DFT results

At the GGA-PBEsol level, a B atom occupying a C lattice site in otavite (cadmium carbonate) [R-3c, #167] (16.7% B doping) shows a unit-cell parameter a of 4.960 Å, a c lattice constant of 16.21 Å, a mean distance between the dopant and its 3 nearest neighbours of 1.372 Å and a relative change in volume per atom of 0.183 %.
At the GGA-PBE level, CoNi2Al2 [Imm2, #44] shows a unit-cell parameter a of 2.679 Å, a lattice constant b of 3.522 Å, a c lattice constant of 12.78 Å, a mass density of 6.343 g cm⁻³, a mean nearest-neighbor separation of 2.416 Å and a minimum atomic pair distance r_min of 2.377 Å.
According to GGA-PBE, a Cd atom occupying an Al lattice site in copper aluminum ditelluride [I-42d, #122] (1 of 8 replaced) has a unit-cell parameter a of 6.098 Å, a c lattice constant of 12.25 Å, a mean distance between the dopant and its 4 nearest neighbours of 2.817 Å and a relative change in volume per atom of 1.156 %.
At the GGA-PBEsol level, CoCu4 [C2/m, #12] shows a unit-cell parameter a of 8.331 Å, a lattice constant b of 2.472 Å, a c lattice constant of 6.163 Å, a mass density of 9.352 g cm⁻³, a mean nearest-neighbor separation of 2.472 Å and a conventional unit cell angle β of 118.8 °.
According to PBE+D3(BJ), MgZnCl4 [C2/m, #12] has a unit-cell parameter a of 13.21 Å, a lattice constant b of 3.584 Å, a c lattice constant of 12.40 Å, a mass density of 2.968 g cm⁻³, a mean nearest-neighbor separation of 2.478 Å and a conventional unit cell angle β of 118.1 °.
At the GGA-PBEsol level, Ti2NO [R-3m, #166] shows a unit-cell parameter a of 2.985 Å and a c lattice constant of 14.78 Å.
According to GGA-PBE, a Br atom occupying a Se lattice site in CdZn2S2Se [Imm2, #44] (1 of 5 replaced) has a unit-cell parameter a of 4.000 Å, a lattice constant b of 4.059 Å, a c lattice constant of 17.49 Å, a mean distance between the dopant and its 4 nearest neighbours of 2.787 Å and a relative change in volume per atom of 2.340 %.
At the GGA-PBEsol level, Ta substituting for W in WO3 [Pm-3m] (25% Ta) shows a unit-cell parameter a of 3.823 Å, a mean distance between the dopant and its 6 nearest neighbours of 1.953 Å and a relative change in volume per atom of 2.346 %.
At the r²SCAN level, a Ga atom occupying a Sn lattice site in β-tin nitride [P63/m, #176] (1 of 12 replaced) shows a unit-cell parameter a of 8.818 Å, a c lattice constant of 3.411 Å, a mean distance between the dopant and its 4 nearest neighbours of 1.939 Å and a relative change in volume per atom of -1.453 %.
At the GGA-PBEsol level, MgCd3Zn4O8 [P3m1, #156] shows a unit-cell parameter a of 6.719 Å and a c lattice constant of 5.485 Å.
At the GGA-PBEsol level, a Sn atom occupying a vanadium lattice site in sodium orthovanadate [I-42m, #121] (+2.4% biaxial strain in the (001) plane, 1/4 doping) shows a unit-cell parameter a of 5.119 Å, a c lattice constant of 9.416 Å, a mean distance between the dopant and its 4 nearest neighbours of 1.963 Å and a relative change in volume per atom of 2.722 %.
According to LDA, VTaC2 [R-3m, #166] has a unit-cell parameter a of 3.035 Å, a c lattice constant of 14.68 Å, a mass density of 10.89 g cm⁻³, a mean nearest-neighbor separation of 2.118 Å and a minimum atomic pair distance r_min of 2.098 Å.
At the r²SCAN level, Ga4As3P [P-43m, #215] shows a unit-cell parameter a of 5.612 Å, a mass density of 5.023 g cm⁻³, a mean nearest-neighbor separation of 2.408 Å and an avg. distance from As to its 4 NNs of 2.445 Å.
In the lab, ScS (Fm-3m) shows a = 5.19 Å (NaCl type, 298 K) and a density of 3.66 g/cm³ (NaCl type, 298 K). At the r²SCAN level, rock-salt ScS [Fm-3m] shows a unit-cell parameter a of 5.217 Å, a mass density of 3.602 g cm⁻³, a mean nearest-neighbor separation of 2.609 Å and a minimum atomic pair distance r_min of 2.609 Å.
At the GGA-PBEsol level, a Ni atom occupying a Pt lattice site (next to 2 Pd and 10 Pt) in Pt4Pd [C2/m, #12] (+0.5% (001) biaxial strain ({311} of the parent cubic lattice), 8.33% Ni-doped) shows a unit-cell parameter a of 9.217 Å, a lattice constant b of 2.777 Å, a c lattice constant of 6.708 Å, a mean distance between the dopant and its 12 nearest neighbours of 2.728 Å and a relative change in volume per atom of -1.200 %.
At the GGA-PBE level, a Zn atom occupying a Li lattice site (site 2 of 2) in lithium tetraselenophosphate [I-42m, #121] (1 of 12 replaced) shows a unit-cell parameter a of 5.922 Å, a c lattice constant of 10.79 Å, a mean distance between the dopant and its 4 nearest neighbours of 2.489 Å and a relative change in volume per atom of 0.081 %.